First-principles data

At the SevenNet-l3i5 (machine-learned potential) level, neutral Ar at an interstitial site in tetragonal PdSr2Ba2 (space group P4/mmm) (vs. pure elements, 30 atoms/cell) shows a formation enthalpy of -1.06 eV.
According to WC, the neutral Zn vacancy (site 2 of 3) in orthorhombic Zn2HgS3 (space group Pmm2) (vs. pure elements, 48 atoms/cell) has a formation enthalpy of 3.62 eV.
At the PET-OMat-S (machine-learned potential) level, a neutral Ga vacancy (site 2 of 3) in In4Ga3P7 (space group Cm) (42-atom cell, from the pure elements) shows a formation enthalpy of 3.99 eV.
At the optB88-vdW level, the neutral Al vacancy (site 2 of 3) in tetragonal Al3Ru4Mo (space group P4/mmm) (vs. pure elements, 32 atoms/cell) (remark: doubtful: it includes the strain energy of another functional's geometry) shows a formation enthalpy of 3.94 eV.